* VN (P-6m2), F bound to the N vacancy, F with 6 V and 8 N neighbors: RPBE on rescaled r²SCAN geometries (remark: not checked against measurements) binding energy of interstitial F to the vacancy (positive if they attract, without zero-point energy) 5.12 eV, binding energy of interstitial F to the vacancy (positive if they attract, with zero-point energy from r2SCAN) 5.17 eV
* Ti<sub>2</sub>AlN (P6<sub>3</sub>/mmc), F bound to the N vacancy, F coordinated by 6 Ti: RPBE on rescaled r²SCAN geometries (remark: not checked against measurements) binding energy of interstitial F to the vacancy (positive if they attract, without zero-point energy) 0.87 eV, binding energy of interstitial F to the vacancy (positive if they attract, with zero-point energy from r2SCAN) 0.86 eV
* NbB<sub>2</sub> (P6/mmm), F bound to the Nb vacancy, F coordinated to 1 B, host B in off-lattice positions: r²SCAN+rVV10 on rescaled r²SCAN geometries (remark: not checked against measurements; the real crystal is probably full of vacancies, unlike this ideal one) binding energy of interstitial F to the vacancy (positive if they attract, without zero-point energy) 3.46 eV, binding energy of interstitial F to the vacancy (positive if they attract, with zero-point energy from r2SCAN) 3.45 eV